Simulation summary

Formula	Symmetry	Method	Result
monoclinic TiV<sub>5</sub>C<sub>3</sub>	C2/m	r2SCAN	CIE L* 79; a* -1; CIE 1976 b* coordinate 2; CIELAB chroma C* 2
orthorhombic Zr<sub>6</sub>AgIn<sub>5</sub>	Cmmm	r2SCAN	interband ε<sub>2</sub> at 3 eV 16; interband ε<sub>2</sub> at 5 eV 11
CoAt2	I-42d	r2SCAN	Néel transition temperature 135 K; magnetic ordering temperature in the mean-field approximation 216 K; Weiss constant θ -220 K; bandwidth of spin-wave excitations 42 meV; maximum magnon velocity 19 km/s; spin-wave velocity along the slowest direction 12 km/s
monoclinic bismuth indate	C2/c	r2SCAN	linear pressure coefficient of E<sub>g</sub> -31.9 meV/GPa; calculated derivative of the band gap with respect to ln V 2.64 eV; calculated slope of the minimum direct gap vs. ln(V/V<sub>0</sub>) 2.77 eV; hydrostatic bulk modulus 82.5 GPa
monoclinic Ca<sub>9</sub>Fe<sub>2</sub>N<sub>8</sub>	C2/m	r2SCAN	second-order elastic constant C<sub>46</sub> 2.5 GPa
tetragonal InRuSbO<sub>6</sub>	P4<sub>2</sub>nm	r2SCAN	V/N 12 Å³ per atom
orthorhombic Pb<sub>3</sub>TeO<sub>4</sub>I<sub>2</sub>	Amm2	r2SCAN	compression modulus 44 GPa
C15H15F3N2O2S	P-1	r²SCAN+rVV10 shifted to the HSE06 gap	zero-frequency electronic refractive index 1.75; ε<sub>inf</sub> 3.05; refractive index at a wavelength of 589 nm 1.80; double refraction at long wavelengths 0.142; refractive-index anisotropy at 589 nm 0.190; Abbe coefficient 18